First-principles data

Q: What does RPBE//rev-vdW-DF2 give for the reaction cyclo[CH2CH2CH2CH2CH]* → cyclo[CH2CH2CH2CHCH]* + H* on Al/Cu-terminated θ-CuAl2(101)?
A: The activation barrier relative to the adsorbed reactant is 1.07 eV.

Task: estimate the B3LYP-D4/C-PCM result for the aqueous cleavage of the Si-O bond of SiF3-OSiH3 (a cluster model of SiO2) by H3PO4 (no further explicit waters, etchant at 1 mol/L, associative path) (remark: this method missed its lab check).
Answer: G(top) − G(bottom) at 25 °C for the two points that set the ωB97M-V barrier 54.1 kJ mol⁻¹

Q: What does r2SCAN give for a Zn atom (bonded to 3 O; to 4 O without the defect; 2.22 Å from the defect) at an O vacancy holding one H (charge +1; as H on metal; the missing O was bonded to 1 Ga and 2 Zn; nearest metals Ga at 1.7 Å, Zn at 2.0 Å, Zn at 2.2 Å, Zn at 2.9 Å and Zn at 3.8 Å) in amorphous Ga-Zn-O with Ga:Zn = 1:1 (remark: not checked against measurements; a learned potential made the glass; without the cell's charged background, about 0.2 eV higher per unit of positive charge; with the core hole its sign may differ)?
A: The Zn 1s BE shift (initial state only) vs. mean Zn BE of the defect-free film is 0.62 eV and the Zn 1s binding energy shift in the initial-state approximation, relative to the same atom without the defect is 1.18 eV.

Task: estimate the r²SCAN+rVV10 result for the reaction Si-O + HCl → Si-Cl + H-O of one molecule with one Si-O bond in Si28B6P4O75 model of BPSG with three B and two P for every 14 Si (product of attack on Si with 4 O ligands, at one bond of length 1.62 Å selected for a low TS, leaving O attached to 2 Si at 137° relative to the bond) (remark: the glass is a bond-switching model).
Answer: Si(attacked)–O(leaving) distance 3.18 Å, distance from the molecule-derived Cl to the attacked Si site 2.06 Å, internuclear distance r from the transferred H to the Cl of the attacking molecule 2.21 Å and distance between the leaving O and the transferred H 0.97 Å

Q: What does r²SCAN with half a core hole give for an O atom (neighbours Ga at 1.83 Å (which has 5 O), Ga at 1.83 Å (5 O), Ga at 2.04 Å (5 O)) in amorphous In-Ga oxide (In:Ga = 1:5) (defect-free, quenched sample 3, 1 eV broadening, energy scale calibrated to ZnO's measured peak) (remark: not checked against measurements; a learned potential made the glass)?
A: The oxygen K-edge photoabsorption cross section at peak 1 of 3 is 1.30 Mb, the cross section at the 2nd of 3 maxima in the O K-edge NEXAFS is 0.93 Mb and the σ_peak (O K-edge XAS, peak 3 of 3) is 0.60 Mb.

Task: estimate the PBE0-D3(BJ)//ωB97X-D3(BJ) result for gaseous Fe(dmbd)(CO)3 (name: tricarbonyl(2,3-dimethylbutadiene)iron) (remark: not checked against measurements; the double hybrid and the other functionals disagree).
Answer: vertical ionisation energy (VIE) 7.83 eV, adiabatic ionisation potential (AIP) 7.23 eV, adiabatic electron affinity (AEA) for forming the rearranged anion 0.75 eV and vertical detachment energy (VDE) of the structurally rearranged anion 2.48 eV

Task: estimate the r2SCAN result for Ta substituting for Ga in zinc-blende gallium arsenide (charge +2, atom: Ga with 4 As at 2.44 to 2.53 Å, 4.1 Å from the defect).
Answer: ground-state q_Bader(Ga) 0.67 e and defect-induced change in the Bader charge on gallium 0.00 e

Q: What does r²SCAN+rVV10//rev-vdW-DF2 give for the step NH2* + O* → NH* + OH* on Ni2Al3(10-11) with Al termination (remark: not checked against measurements)?
A: The reaction energy at infinite separation of the adsorbed species is 0.73 eV.